## VZr2N3 (space group I4/mmm)
GGA-PBEsol results
remark: not the ground state; without LO-TO splitting
highest phonon wavenumber at q = 0 (without LO–TO splitting): 661 cm^-1

## ordered Zr₀.₅Hf₀.₅NbN₂ (space group P-6m2, hexagonal)
PET-OMAD-S (machine-learned potential) results
remark: without LO-TO splitting
highest phonon wavenumber at q = 0 (without LO–TO splitting): 629 cm^-1

## ZrTaN₂ (space group P-6m2, hexagonal)
r²SCAN results
remark: without LO-TO splitting
highest phonon wavenumber at q = 0 (without LO–TO splitting): 658 cm^-1

## MoAg (space group Pmma, orthorhombic)
GGA-PBEsol results
remark: without LO-TO splitting
highest phonon wavenumber at q = 0 (without LO–TO splitting): 207 cm^-1

## CdCl2-type cadmium dibromide (space group R-3m, rhombohedral), uniaxial strain ε = +1.5% along [11-20]
PBE+D3(BJ) results
remark: without LO-TO splitting
highest phonon wavenumber at q = 0 (without LO–TO splitting): 158 cm^-1

## NbVMo (space group I4mm, tetragonal)
r²SCAN results
remark: without LO-TO splitting
highest phonon wavenumber at q = 0 (without LO–TO splitting): 259 cm^-1

## AgCd (space group Pm-3m)
WC results
remark: without LO-TO splitting
highest phonon wavenumber at q = 0 (without LO–TO splitting): 138 cm^-1

## NbRu2Al (space group Fm-3m)
PET-OMAD-S (machine-learned potential) results
remark: without LO-TO splitting
highest phonon wavenumber at q = 0 (without LO–TO splitting): 306 cm^-1